Computed values

We ran DFT (r2SCAN) on Au6InSn in P4/mmm and found that its mean imaginary part of the interband dielectric function from 800 to 2500 nm is 47.